{"compound": "vacuum-separated HfO2 (100) slab containing 3 cation planes and constructed from the antipolar orthorhombic structure (space group Pbca)", "system": "indices defined for lattice constants 10.0, 5.2, 5.0 Å, nothing adsorbed", "method": "r2SCAN on r2SCAN+rVV10 geometries", "remark": "not checked against measurements", "energy of the parent bulk crystal relative to the bulk monoclinic (P21/c) phase [meV per cation]": 44.1}
{"compound": "Pbcn ZrO2 (111) slab in vacuum (4 cation layers)", "system": "indices defined for lattice constants 5.0, 5.6, 5.2 Å, nothing adsorbed", "method": "one-shot HSE06 on r2SCAN+rVV10 orbitals and geometries", "remark": "not checked against measurements", "energy of the parent bulk crystal relative to the bulk monoclinic (P21/c) phase [meV per cation]": 108.6}
{"compound": "a free-standing (111) film of 2 cation layers cut from polar orthorhombic (Pca21) Hf0.5Zr0.5O2", "system": "polar axis c, Hf and Zr in alternate planes, with 4 × (O replaced by 2 F) on each face per 45 Å² cell", "method": "r2SCAN+rVV10", "remark": "not checked against measurements", "energy of the parent bulk crystal relative to the bulk monoclinic (P21/c) phase [meV per cation]": 38.7}